Calculated properties

[r2SCAN] ytterbium oxyselenide (P-3m1): site moments (Yb) = 0.82 μB, site moments (O) = 0.04 μB, site moments (Se) = 0.07 μB; vs observed: ordered moment 1.6 μB (for Yb, 1.5 K)
[r2SCAN] Co-Ni-Pt compound Co2Ni2Pt5 (C2/m): site moments (Co) = 2.22 μB, site moments (Ni) = 0.95 μB
[r2SCAN] YbRuGe (ytterbium ruthenium germanide) (P4/nmm): site moments (Yb) = 0.21 μB
[r2SCAN+U+rVV10] Na2CeMnCl8 (P2/m): site moments (Ce) = 0.09 μB, site moments (Mn) = 4.38 μB